r²SCAN gives intermetallic Li7Mg2 in P-3m1 a formation energy of 0.0 eV atom⁻¹.
r²SCAN predicts that GaAl7N8 (gallium aluminum nitride) in Cm has a formation energy of -1.5 eV atom⁻¹.